Calculated properties

When the lanthanum copper germanide LaCuGe₂ (Cmcm, No. 63) is calculated with DFT (r2SCAN), the dNN(Cu–Ge) is 2.39 Å and the dNN(La–Ge) is 3.24 Å.
We ran DFT (r2SCAN) on the strontium titanium oxide Sr₂Ti₂O₅ (P4/mmm, No. 123) and found that its dNN(Ti–O) is 1.95 Å and its dNN(Sr–O) is 2.64 Å.
We ran DFT (r2SCAN) on AgCuHgSiS₄ (I4̄, No. 82) and found that its dNN(Si–S) is 2.15 Å, its dNN(Cu–S) is 2.29 Å, its dNN(Ag–S) is 2.53 Å and its dNN(Hg–S) is 2.60 Å.
We ran DFT (r2SCAN) on PbZrO3 (Pnma) and found that its dNN(Zr–O) is 2.10 Å and its dNN(Pb–O) is 2.53 Å.
When rhombohedral In₂O₃ is calculated with DFT (r2SCAN), the dNN(In–O) is 2.13 Å.
When CaAg₉In₂ intermetallic (R3̄m, No. 166) is calculated with DFT (r2SCAN), the smallest silver–silver separation d_min is 2.75 Å, the dNN(Ag–In) is 3.18 Å and the dNN(Ca–Ag) is 3.22 Å.
When Ba₂Ag₂NiO₂Se₂ (I4/mmm, No. 139) is calculated with DFT (r2SCAN), the dNN(Ni–O) is 2.11 Å, the dNN(Ba–O) is 2.72 Å and the dNN(Ag–Se) is 2.76 Å.
When the indium selenide In₂Se₃ (P3̄m1, No. 164) is calculated with r2SCAN+rVV10, the dNN(In–Se) is 2.64 Å.
We ran DFT (r2SCAN) on the yttrium scandium oxide YScO₃ (P6₃/mmc, No. 194) and found that its dNN(Sc–O) is 2.06 Å and its dNN(Y–O) is 2.29 Å.
When pseudowollastonite (CaSiO₃) (C2/c, No. 15) is calculated with DFT (r2SCAN), the dNN(Si–O) is 1.59 Å and the dNN(Ca–O) is 2.27 Å.
We ran r2SCAN+rVV10 on Ba₂Ni₂Ga intermetallic (R3̄m, No. 166) and found that its dNN(Ni–Ga) is 2.45 Å and its dNN(Ba–Ni) is 2.94 Å.
We ran DFT (r2SCAN) on K2CrO4 (Pnma) and found that its dNN(Cr–O) is 1.64 Å and its dNN(K–O) is 2.68 Å.
We ran DFT (r2SCAN) on β-Sn2P2O7 (P-1) and found that its dNN(P–O) is 1.51 Å and its dNN(Sn–O) is 2.11 Å.
We ran r2SCAN+rVV10 on the gold oxide AuO (C2/m, No. 12) and found that its dNN(Au–O) is 2.02 Å.
When BiMn(AsO₄)₂ (Imm2, No. 44) is calculated with DFT (r2SCAN), the dNN(As–O) is 1.68 Å, the dNN(Mn–O) is 2.15 Å and the dNN(Bi–O) is 2.24 Å.
We ran r2SCAN+rVV10 on GdSbBr6 (C2) and found that its dNN(Sb–Br) is 2.81 Å and its dNN(Gd–Br) is 2.82 Å.